Calculated properties

[r²SCAN+rVV10] initially bare amorphous InGaZnO4, after adsorbing 12.0 HCl per nm², 1.16 nm² cell (remark: a rebuilt layer, which a real surface needn't reach; one patch of a glass that a learned potential made): mean atoms-in-molecules (AIM) charge by Bader partitioning for added H with O coordination number 1 = 0.62 e, mean H-O bond length for added H bonded to 1 O = 0.984 Å
[r²SCAN ΔSCF on r²SCAN+rVV10 geometries] pristine (-111) facet of m-ZrO2, Si atom (in C3H9Si; bonded to 3 C, and to O of the surface) of the adsorbed product of the step SiMe3(NMe2) → SiMe3* + NMe2*, areal coverage of 0.75 per square nanometer (remark: not checked against measurements; the product may have lower forms): Si 2p3/2 core-level shift relative to Si bonded to N and 3 C in gas-phase SiMe3(NMe2) = 0.05 eV, initial-state part of the Si 2p3/2 shift (relative to Si bonded to N and 3 C in gaseous SiMe3(NMe2)) = 1.03 eV, final-state (screening) part of the Si 2p3/2 shift (relative to Si bonded to N and 3 C in gaseous SiMe3(NMe2)) = -0.98 eV
[r²SCAN+rVV10] In_6 cluster on the clean TiN(100) surface, no reaction with the surface (remark: this method missed its lab check; a larger cell may hold a lower, longer shape): energy of the heaped or upright form less the flat-lying form = 0.27 eV
[RPBE on r²SCAN+rVV10 geometries] single W atom on freestanding h-BN monolayer with a 21.8° tilt grain boundary of pentagon-heptagon (5-7) pairs containing N-N bonds (remark: the same calculation in r2SCAN+rVV10 missed its lab check): adsorption energy at the most stable site, relative to the isolated atom (positive = bound) = 3.02 eV, relative energy of the deepest site (zero: adatom on pristine sheet) = -3.14 eV
[DFT (r2SCAN)] sinoite (disilicon dinitride oxide), (H_i + C_N) complex, charge state 0: Si Bader charge averaged over 3 atoms located 2.0 Å from the center of the defect = 3.06 e, QTAIM charge of a single O atom 2.6 Å away from the defect centre = -1.64 e, QTAIM charge of a single O atom 2.7 Å away from the defect centre = -1.64 e, N Bader charge averaged over 2 atoms located 2.8 Å from the center of the defect = -2.31 e, QTAIM charge of a single N atom 2.9 Å away from the defect centre = -2.31 e, QTAIM charge of a single O atom 3.0 Å away from the defect centre = -1.64 e
[DFT (r2SCAN)] additional O atom in a-Ta50C25N25, saddle point that sets the percolation threshold energy in one cell, nearby Ta at 1.94, 2.16 and 2.17 Å (remark: a learned potential made the glass): atoms-in-molecules (AIM) net charge on the O atom = -1.24 e, O partial volume (approx.) = 8.1 Å³, maximum atomic displacement in the host (occurring for N) = 0.96 Å
[DFT (PBEsol)] Hf0.5Zr0.5O2:Al (Pca2₁, 6.25% cation-site substitution, 1.56% of O sites vacant for charge balance), (001) film, +1% biaxial strain, Hf15Zr15Al2O63 SQS cell, single domain, axis 1 = long axis, axis 3 ∥ P (fluorite reference) (remark: not checked against measurements): stiffness coefficient C11 = 278 GPa, stiffness coefficient C22 = 361 GPa, stiffness coefficient C33 = 366 GPa, stiffness coefficient C23 = 122 GPa, stiffness coefficient C13 = 89 GPa, stiffness coefficient C12 = 101 GPa
[rev-vdW-DF2] the reaction SiH3SiH2SiH2* → SiH2SiH2* + SiH3* on Co/Si-terminated CoSi(100) (remark: this method missed its lab check; an adsorbate has partly split): reaction barrier measured from the adsorbed reactant = 0.41 eV
[RPBE on rescaled r²SCAN geometries] tantalum nitride (TaN) (P-6m2), free-standing (10-10) slab, 0.76 nm thick,, 6 atomic layers thick, inequivalent surfaces, Ta termination on top, current in the [0001] direction at 300 K (remark: not checked against measurements): conductance per unit width in the ballistic limit (Fermi energy shifted by -0.2 eV) = 3.40 G₀/nm, conductance per unit width in the ballistic limit (Fermi energy shifted by -0.1 eV) = 3.68 G₀/nm, conductance per unit width in the ballistic limit (Fermi energy shifted by +0.1 eV) = 4.86 G₀/nm, conductance per unit width in the ballistic limit (Fermi energy shifted by +0.2 eV) = 5.04 G₀/nm
[r²SCAN with HSE06 band edges] Al7BN8 (Cm), vanadium at the Al position, chemically ordered alloy, 4b site, 4 N neighbors, mean bond length 1.90 Å (remark: this method missed its lab check on levels): ZPL (h⁺ capture at q = 0) = 2.59 eV, d_FC (hole capture, initial charge state 0) = 0.80 eV, mean phonon energy E_ph for capture of a hole by the 0 charge state = 84 meV, lower-bound Huang-Rhys factor for capture of a hole by the defect with charge 0 = 9.5, classical hole capture barrier from the configuration coordinate diagram (initial charge 0) = 1.00 eV, free-to-bound emission linewidth at 300 K (hole capture in charge state 0) = 0.64 eV
[transition-state theory on rev-vdW-DF2//r²SCAN+rVV10] a-Al2O3 slab with 7.2 surface OH per nm², reaction Mo(cht)(CO)3 → Mo(cht)(CO)2* + CO (Mo(cht)(CO)3 = tricarbonyl(cycloheptatriene)molybdenum) at a full inhibitor layer of aniline (bound by aniline + OH* → C6H6N* + H2O; 4.5 per nm²), less one molecule per cell,, at a gas pressure of 10 Pa, in a 1.11 nm² simulation cell (remark: not checked against measurements; from a constrained structure, not a true saddle; one patch of a glass that a learned potential made; the final products' energy is unknown; the slab has a lower form; with estimated vibrations): lg(r_net / s⁻¹) per site, competing pathways excluded, T = 150 °C = -54.7, lg(r_net / s⁻¹) per site, competing pathways excluded, T = 250 °C = -44.7, lg(r_net / s⁻¹) per site, competing pathways excluded, T = 350 °C = -37.8
[scalar-relativistic ωB97M-V] an isolated pair of neutral Se and Pd atoms, lowest electronic state found, relative to the separate atoms (remark: not checked against measurements): interaction energy ΔE_int at 0.8 Å = 454.6 eV, interaction energy ΔE_int at 0.9 Å = 284.2 eV, interaction energy ΔE_int at 1 Å = 175.4 eV, interaction energy ΔE_int at 1.1 Å = 107.7 eV, interaction energy ΔE_int at 1.2 Å = 66.37 eV, interaction energy ΔE_int at 1.3 Å = 40.64 eV
[HSE06 on r²SCAN+rVV10 geometries] polar orthorhombic (Pca21) Hf0.5Zr0.5O2 with Bi on 12.5% of the cation sites and compensating vacancies on 3.12% of the O sites, stress-free, one quasi-random Hf14Zr14Bi4O62 cell, uniform polarization reversal through the tetragonal structure (remark: not checked against measurements): polarization switching barrier = 53.6 meV per formula unit
[r²SCAN+rVV10] wurtzite AlN with Lu on 33.3% of the cation sites, (0001) film at 0% biaxial strain, one quasi-random Al32Lu16N48 cell, uniform polarization reversal through the layered hexagonal structure: mean distance moved by the anions relative to the cations = 1.101 Å, path-averaged dynamical charge of the anion = -3.00 e
[DFT (r2SCAN)] diamond cubic Si (Fd-3m), Se on Si's site, charge +1, 1 unpaired electron: shortest Se–Si interatomic distance = 2.51 Å, bond-stretching force constant k between Se and its nearest Si neighbor = 2.8 eV/Å², distance from Se to each of its 2nd to 4th closest Si neighbours = 2.54 Å, radial force constant k_r between Se and each of the 2nd to 4th closest neighbouring Si atoms = 1.6 eV/Å²
[rev-vdW-DF2] the reaction CCHCHCHCCHCHC* → CHCHCHC* + CCHCHC* on Rh(111) (remark: not checked against measurements): reaction energy at infinite separation of the adsorbed species = 0.26 eV